compound & symmetry & case & theory & remark & result \\
\hline
one O2 molecule on free-standing graphene with a six-atom hole (one ring) & - & in its physisorption well & rev-vdW-DF2 on r²SCAN+rVV10 geometries & the molecule can also react with the sheet & total magnetization 2 μ_B; largest opposing on-site moment, absolute value inside the PAW augmentation sphere 0.51 μ_B; largest on-site moment in the PAW sphere, magnitude 0.82 μ_B \\
In at the Σ13 (431) symmetric tilt grain boundary about [1̄11] in fcc Cu & - & one solute atom per 0.98 nm² & PBEsol & the same calculation in r2SCAN missed its lab check & minimum segregation energy over all sites, relative to a substitutional site in bulk Cu (negative if bound) -0.94 eV \\
the reaction MoO2Cl2* + Si* → MoO2Cl* + SiCl* on Si-terminated Mo3Si(110) precovered with 8.9 Si per nm² & - & 1.35 nm² cell & optB88-vdW//rev-vdW-DF2 & the same calculation in rev-vdW-DF2 missed its lab check on clean surfaces' barriers; an adsorbed state may be short-lived; the surface itself rearranges; the layer rearranges into a higher form than its reference, and a lower one may exist; a lower path, on which other bonds change too, may exist; further bonds break past the saddle & transition-state energy relative to the separately adsorbed reactants 0.84 eV \\
alpha-quartz silicon(IV) oxide & - & Na interstitial complexed with N replacing O (Naᵢ–N_O), charge -1, spin 1/2, about C1 symmetry, nucleus: Si with 4 O at 1.66 to 1.76 Å, with the most spin & r²SCAN on HSE06 geometries & this charge is never the stable one; the isotropic part lacks core polarization & ²⁹Si a_iso -814 MHz; silicon-29 dipolar hyperfine coupling constant (A∥ − A_iso)/2 -37.0 MHz \\
the aqueous cleavage of the Ga-N bond of GaCl2(H2O)-NHGa(OH)2(H2O) (a cluster model of GaN) by HF with H3O⁺ & - & 3 further explicit waters, etchant at 1 mol/L, its parts already together, a path on which the metal first binds the new group & r²SCAN-D4/SMD//B3LYP-D4 & this method missed its lab check; includes the metal's uptake of water; the metal may hold too few waters; forms with a further bridge, which can be much lower, were left out & Gibbs free energy of the reactant complex relative to the separated reactants at 25 °C -44.1 kJ mol⁻¹; relative Gibbs energy of TS1 (Ga-F formation, 25 °C, separated reactants taken as zero) -28.7 kJ mol⁻¹; Gibbs energy with respect to the infinitely separated reactants of the intermediate with the bond intact and a new group other than water coordinated to the metal at 25 °C -41.8 kJ mol⁻¹; ΔG of TS2 vs. separated reactants (Ga–N cleavage, 25 °C) 20.4 kJ mol⁻¹; ΔG(separated reactants → product complex) at 25 °C -71.2 kJ mol⁻¹ \\
α-aluminum(III) oxide & R3̄c & H interstitial complexed with Zr replacing Al (Hᵢ–Zr_Al), charge -2, spin 1, about C3 symmetry, nucleus: Zr with 1 H at 1.78 Å and 6 O at 2.15 to 2.26 Å, part of the defect and with the most spin & HSE06 & not checked against measurements & ⁹¹Zr nuclear quadrupole coupling constant (NQCC) 6.33 MHz; quadrupolar asymmetry parameter η_Q 0.00 \\
hydroxyl-terminated monoclinic HfO₂ (1̄11) (terminal OH: 2.3 nm⁻², bridging OH: 2.3 nm⁻², H₂O: 2.3 nm⁻²) & - & Al atom (in C2H6Al; bonded to 2 C, and to 2 O of the surface) of the adsorbed product of the step O-H* + AlMe3 → O-AlMe2* + CH4, coverage 0.76 per nm² & r²SCAN ΔSCF on r²SCAN+rVV10 geometries & its lab check passed, but had no case like this; its calibration, in a metal, may not carry over; the product may have lower forms & E_B(Al 2p3/2) (adsorbate-free surface E_vac = 0, calibrated to one experimental line) 77.84 eV \\
gas-phase reaction W(OH)F₅ + H₂O → W(OH)₂F₄ + HF & - & - & transition-state theory with Eckart tunneling on PBE0-D3(BJ)//ωB97X-D3(BJ) & the same calculation in ωB97M-V missed its lab check on rates & log10 of the high-pressure-limit rate constant (cm³ molecule⁻¹ s⁻¹) at 100 °C -23.8; log10 of the high-pressure-limit rate constant (cm³ molecule⁻¹ s⁻¹) at 200 °C -21.9; log10 of the high-pressure-limit rate constant (cm³ molecule⁻¹ s⁻¹) at 300 °C -20.6; log10 of the high-pressure-limit rate constant (cm³ molecule⁻¹ s⁻¹) at 400 °C -19.7 \\